trigonal La3FeAl3Si2 (P31m, #157)
functional: r2SCAN+rVV10
density of states within about 0.4 eV of the Fermi level: 0.520 states/eV per atom

tetragonal LaSmN2 (P4/mmm, #123)
functional: PBEsol
density of states within about 0.4 eV of the Fermi level: 2.044 states/eV per atom
spin polarisation near the Fermi level: 91.87 %
largest spin moment on one atom: 5.131 μB
energy of mixing from SmN and LaN in the Fm-3m structure: 59.13 meV/atom

BaLaNi2As2 (P-3m1)
functional: AM05
density of states within about 0.4 eV of the Fermi level: 0.685 states/eV per atom

trigonal Ba3Hf2VO9 (P-3m1, #164), neutral vanadium self-interstitial, simulation box of 30 atoms
functional: HSE06
remark: doubtful
density of states within about 0.4 eV of the Fermi level: 0.006 states/eV per atom

MgCu9Sn2 (R-3m), Zn substituting for Cu (site 1 of 3), 11.1% Zn
functional: PBEsol
density of states within about 0.4 eV of the Fermi level: 0.312 states/eV per atom

tetragonal MnGa5 (I4/mcm, #140), Zn replacing Ga (Zn_Ga) (9-fold site), 1 in every 20 substituted
functional: HSE06
density of states within about 0.4 eV of the Fermi level: 0.342 states/eV per atom
spin polarisation near the Fermi level: -35.98 %
net spin moment of the cell: 12.57 μB
largest spin moment on one atom: 3.499 μB

L12 TaIr3 (Pm-3m, #221)
functional: optB88-vdW
density of states within about 0.4 eV of the Fermi level: 0.407 states/eV per atom

cubic Ir7Cu (Fm-3m, #225), Li replacing Cu (Li_Cu), 1 in every 4 substituted
functional: HSE06
density of states within about 0.4 eV of the Fermi level: 0.758 states/eV per atom

La2Ir4GeAs3 (P-4m2), neutral As interstitial, 30-atom cell
functional: PBEsol
density of states within about 0.4 eV of the Fermi level: 0.507 states/eV per atom

triclinic ordered Sn0.25Ge0.75 (P-1, #2), In replacing Sn (In_Sn) (next to 2 Ge and 2 Sn), 1 in every 8 substituted
functional: PBEsol
density of states within about 0.4 eV of the Fermi level: 0.124 states/eV per atom

HfZrGa6 (P4/mmm), Al substituting for Ga (next to 8 Ga and 4 Hf), 1 in 24
functional: HSE06
density of states within about 0.4 eV of the Fermi level: 0.342 states/eV per atom

Mg2Fe3P (R-3m), neutral Mg-on-Fe antisite, 24-atom cell
functional: mBEEF
remark: not the ground state
density of states within about 0.4 eV of the Fermi level: 0.583 states/eV per atom
spin polarisation near the Fermi level: -32.07 %
net spin moment of the cell: 22.48 μB
largest spin moment on one atom: 2.342 μB

monoclinic SnGe11 (Pm, #6), neutral vacancy on the Ge sublattice (V_Ge) (site 11 of 11), simulation box of 24 atoms
functional: GFN1-xTB (tight binding)
density of states within about 0.4 eV of the Fermi level: 0.321 states/eV per atom

tetragonal Mg14YSc (P4/mmm, #123), In replacing Mg (In_Mg) (next to 8 Mg), 3.57% In-doped
functional: BEEF-vdW
density of states within about 0.4 eV of the Fermi level: 0.544 states/eV per atom

tetragonal TiRh5Zn2 (I4/mmm, #139), neutral Ti-on-Zn antisite (Ti_Zn), simulation box of 32 atoms
functional: PBEsol
density of states within about 0.4 eV of the Fermi level: 0.654 states/eV per atom

tetragonal Sc4RuIr3 (I4/mmm, #139), Hf replacing Sc (Hf_Sc), 1 in every 16 substituted
functional: N12
density of states within about 0.4 eV of the Fermi level: 0.283 states/eV per atom

tetragonal CaAg2GeSi (I4mm, #107)
functional: WC
density of states within about 0.4 eV of the Fermi level: 0.317 states/eV per atom

tetragonal Zr2N (I41/amd, #141), As replacing N (As_N), 1 in every 10 substituted
functional: PBEsol
density of states within about 0.4 eV of the Fermi level: 0.491 states/eV per atom

orthorhombic Nb3Mo13 (Amm2, #38)
functional: HSE06
density of states within about 0.4 eV of the Fermi level: 0.420 states/eV per atom

orthorhombic Ta4Nb2MoWCo4 (Amm2, #38)
functional: HSE06
density of states within about 0.4 eV of the Fermi level: 0.625 states/eV per atom
energy of mixing from Ta2NbMoCo2 and Ta2NbWCo2 in the Fmm2 structure: -0.358 meV/atom

MnCo3Pt7Ni5 (Imm2)
functional: PBEsol
density of states within about 0.4 eV of the Fermi level: 1.331 states/eV per atom
spin polarisation near the Fermi level: -32.18 %
shear modulus (Hill average): 108.3 GPa
Young's modulus (Hill average): 281.7 GPa
largest spin moment on one atom: 3.322 μB
Poisson's ratio (Hill average): 0.301

orthorhombic Pd5AuCu4 (Amm2, #38)
functional: r2SCAN
density of states within about 0.4 eV of the Fermi level: 0.783 states/eV per atom
shear modulus (Hill average): 45.23 GPa
Young's modulus (Hill average): 124.8 GPa
Poisson's ratio (Hill average): 0.380
longitudinal speed of sound in a polycrystal: 4.442 km/s
transverse speed of sound in a polycrystal: 1.957 km/s

tetragonal MnFeNi14 (P4/mmm, #123)
functional: r2SCAN
density of states within about 0.4 eV of the Fermi level: 0.934 states/eV per atom
spin polarisation near the Fermi level: -68.12 %
largest spin moment on one atom: 3.533 μB

orthorhombic Hf6MnZn5 (Immm, #71), neutral vacancy on the Hf sublattice (V_Hf) (next to 6 Hf, 1 Mn and 7 Zn), simulation box of 24 atoms
functional: PBEsol
density of states within about 0.4 eV of the Fermi level: 0.681 states/eV per atom

cubic Sc6Al2N (Fm-3m, #225)
functional: r2SCAN
density of states within about 0.4 eV of the Fermi level: 0.826 states/eV per atom

UNi4Zn (F-43m), Cu substituting for Ni, 1 in 16
functional: r2SCAN
density of states within about 0.4 eV of the Fermi level: 1.261 states/eV per atom

trigonal Co11Pd3 (P3m1, #156), Ni replacing Pd (Ni_Pd) (site 3 of 3), 11.1% Ni-doped
functional: PBEsol
density of states within about 0.4 eV of the Fermi level: 0.932 states/eV per atom
spin polarisation near the Fermi level: -56.40 %
net spin moment of the cell: 57.77 μB
largest spin moment on one atom: 1.789 μB

tetragonal Ca2CuN2 (I4/mmm, #139)
functional: r2SCAN
density of states within about 0.4 eV of the Fermi level: 0.605 states/eV per atom

hexagonal BaAuCu (P-6m2, #187), Ni replacing Au (Ni_Au), 1 in every 8 substituted
functional: LDA
remark: doubtful
density of states within about 0.4 eV of the Fermi level: 0.409 states/eV per atom

tetragonal La2Pd4As3P (P-4m2, #115), Au replacing Pd (Au_Pd) (site 1 of 3), 1 in every 16 substituted
functional: PBEsol
density of states within about 0.4 eV of the Fermi level: 0.359 states/eV per atom

tetragonal RbAgBr3 (I4/m, #87), neutral vacancy on the Rb sublattice (V_Rb), simulation box of 30 atoms
functional: mTASK
density of states within about 0.4 eV of the Fermi level: 0.205 states/eV per atom

D022 NbPd3 (I4/mmm, #139), Ge replacing Pd (Ge_Pd) (site 1 of 2), 16.7% Ge-doped
functional: HSE06
density of states within about 0.4 eV of the Fermi level: 0.462 states/eV per atom